{"formula": "GaNaSe2", "sg": "I-42d, tetragonal", "xc": "PBE", "ρ_calc [g cm⁻³]": 3.77, "cohesive energy per atom [eV/atom]": 3.10}
{"formula": "AlCaCsF6", "sg": "F-43m, cubic", "xc": "r2SCAN0", "volume per atom [Å³/atom]": 15.7}
{"formula": "Sn4LiCs3", "sg": "P-1, triclinic", "xc": "r²SCAN", "ρ_calc [g cm⁻³]": 4.06, "decomposition energy ΔEd (compound minus competing phases) [meV atom⁻¹]": 39, "cohesive energy per atom [eV/atom]": 2.46}
{"formula": "Al7Pt2Mo", "sg": "P4mm, tetragonal", "xc": "r²SCAN", "formation energy per atom [eV/atom]": -0.63}
{"formula": "Li5Te2Br", "sg": "R3m, rhombohedral", "xc": "HSEsol", "total magnetic moment per atom [μB/atom]": 0.00}
{"formula": "Be2CaAsP", "sg": "P2/m, monoclinic", "xc": "r²SCAN", "formation energy per atom [eV/atom]": -0.81}
{"formula": "Ga2NiYb", "sg": "Cmcm, orthorhombic", "xc": "r²SCAN", "ρ_calc [g cm⁻³]": 8.99, "decomposition energy ΔEd (compound minus competing phases) [meV atom⁻¹]": -12, "cohesive energy per atom [eV/atom]": 3.69, "N(EF) [per eV per atom]": 0.91}
{"formula": "Co5Fe3", "sg": "P-4m2, tetragonal", "xc": "r2SCAN+rVV10", "total magnetic moment per atom [μB/atom]": 2.24}
{"formula": "Ag2TeCl6", "sg": "P-31m", "xc": "an optimally tuned hybrid (PBE-based, with a spin-orbit correction)", "computed energy difference ΔEg between the smallest direct and fundamental band gaps using the optimally tuned (OT) hybrid [eV]": 0.20}
{"formula": "sodium calcium orthosilicate", "sg": "Pc, monoclinic", "xc": "r²SCAN", "computed bandgap [eV]": 4.21}
{"formula": "osmium dioxide", "sg": "Pnma, orthorhombic", "experiment": "OsO2 (P42/mnm): cohesive energy 5.47 eV per atom (heats of formation); OsO2 (phase not stated): density 11.4 g/cm³ (tetragonal)", "xc": "r²SCAN", "ρ_calc [g cm⁻³]": 11.84, "cohesive energy per atom [eV/atom]": 5.53}
{"formula": "GeAsH", "sg": "P213, cubic", "xc": "r2SCAN+rVV10", "volume per atom [Å³/atom]": 17.9}
{"formula": "AlCoO3", "sg": "R3c, rhombohedral", "xc": "r2SCAN+U", "bulk modulus B0 [GPa]": 263}
{"formula": "V2Li3O5", "sg": "P-1, triclinic", "xc": "r²SCAN", "volume per atom [Å³/atom]": 8.4}
{"formula": "MnPbCs2F6", "sg": "Fm-3m, cubic", "xc": "r2SCAN+U", "volume per atom [Å³/atom]": 19.0}
{"formula": "SrSiTeO6", "sg": "P-31c, trigonal", "xc": "HSE06", "computed bandgap [eV]": 5.45}